Calculated properties

With DFT-r2SCAN, we obtain for the Cu adatom on Al-terminated C2/m CuAl(11-1) (top atoms shifted to the lowest form found in the cut's own cell, cell with β = 125°) (remark: not checked against measurements; its lowest form is Cu on Al's site plus Al adatom; a lower form of the defect may exist; this form of the face wouldn't be stable in equilibrium; the path runs obliquely to this direction) a Vineyard pre-exponential factor of the jump rate along [1-10] of 55 THz and an unstable-mode frequency at the saddle point, [1-10] hop (magnitude) of 2.1 THz.
With DFT-r2SCAN, we obtain for atomic Rh adsorbed on the Si-terminated (001) facet of RhSi (structure type MnP) (unreconstructed surface, lowest-energy termination) (remark: not checked against measurements; its lowest form is Si vacancy plus Si adatom plus Rh adatom; a lower path may exist; may depend on the cell's size; this ideal face wouldn't be stable in equilibrium) a jump attempt frequency across [010] in Vineyard's harmonic transition state theory of 62 THz and an absolute value of the imaginary vibrational frequency at the transition state, across [010] of 1.8 THz.
With DFT-r2SCAN, we obtain for the Si adatom on Si/Ti-terminated C49 TiSi2(001) (ideal cut) (remark: not checked against measurements; this ideal face wouldn't be stable in equilibrium) a Vineyard pre-exponential factor of the jump rate along [100] of 16 THz and an unstable-mode frequency at the saddle point, [100] hop (magnitude) of 1.0 THz.
With DFT-r2SCAN, we obtain for the Si vacancy on Pd/Si-terminated Fe2P-type Pd2Si(11-21) (top atoms shifted to the lowest form found in the cut's own cell) (remark: not checked against measurements; the vibrations may not be converged with the k-points; may depend on the cell's size; may not be converged with the cell's size; the crystal distorts easily, so it may depend on the cell; may be far off, as the crystal is nearly unstable) a jump attempt frequency across [11-2] in Vineyard's harmonic transition state theory of 57 THz.
With DFT-r2SCAN, we obtain for atomic Ru adsorbed on the Al-terminated (100) facet of RuAl (structure type CsCl) (unreconstructed surface, lowest-energy termination) (remark: not checked against measurements; uses lower magnetic states in which it wasn't relaxed) a harmonic transition state theory attempt frequency of 1.5 THz and a modulus of the imaginary vibrational frequency at the saddle point of 2.7 THz.
With DFT-r2SCAN, we obtain for the Ir vacancy on fcc Ir(311) (ideal cut) (remark: not checked against measurements) a jump attempt frequency across [0-11] in Vineyard's harmonic transition state theory of 69 THz and an absolute value of the imaginary vibrational frequency at the transition state, across [0-11] of 1.3 THz.
With DFT-r2SCAN, we obtain for the Ta vacancy on CuAl2-structured Ta2Si(211) with Si termination (non-reconstructed surface) (remark: not checked against measurements; may include the magnetism of the slab's underside; uses lower magnetic states in which it wasn't relaxed; another, rearranged cut of this plane is lower; this ideal face wouldn't be stable in equilibrium) a Vineyard pre-exponential factor of the jump rate along [-111] of 28 THz and an unstable-mode frequency at the saddle point, [-111] hop (magnitude) of 2.2 THz.
With DFT-r2SCAN, we obtain for the Si adatom on Ni/Si-terminated fluorite NiSi2(331) (ideal cut, lowest-energy termination) (remark: not checked against measurements; this ideal face wouldn't be stable in equilibrium) a Vineyard pre-exponential factor of the jump rate along [-110] of 3.5 THz and an unstable-mode frequency at the saddle point, [-110] hop (magnitude) of 3.7 THz.